Calculated properties

triclinic LiFeCl₆ (P-1, no. 2) by PET-OMat-S (machine-learned potential) => E_form -0.92 eV per atom
Sc2NbSi2 (P4/mbm) by HSE06 => E_form -0.75 eV per atom
FeCoS2 (P-4m2) by rVV10 => E_form -0.55 eV per atom
cubic Ag₆InSn (Fm-3m, no. 225) by MS2 => E_form -0.06 eV per atom